DFT-PBEsol run on Mn2FeAs (F-43m, No. 216) finished: heat of formation = -0.12 eV/atom
DFT-r2SCAN run on PtCuAl6 (Pmmm), Au substituting for Pt, 25% Au (remark: doubtful: the k-mesh, or the interpolation on it, may be too coarse) finished: cell length a = 2.829 Å, unit-cell edge length b = 5.544 Å